Calculated properties

Within r2SCAN+rVV10, a short-circuited NbN(111)/Al₀.₈₆Sc₀.₁₄N(0001)/NbN(111) capacitor with a wurtzite film and Nb-terminated electrodes (abrupt single-domain model, film of 8 cation layers, zigzag-chain ordering of the minority cation, NaCl-type NbN coherently strained to the film, at the interface where P points from the film into the electrode) (remark: not checked against measurements) is found to have a surface density of contacts between the film's N and the electrode's Nb of 1.6 per nm², a smallest interatomic separation between film-side N and electrode-side Nb of 2.40 Å, an average contact length d_avg from nitrogen in the film to niobium in the electrode of 2.40 Å, a surface density of contacts between the film's Al and the electrode's Nb of 18.1 per nm², a smallest interatomic separation between film-side Al and electrode-side Nb of 2.78 Å and an average contact length d_avg from aluminum in the film to niobium in the electrode of 2.99 Å.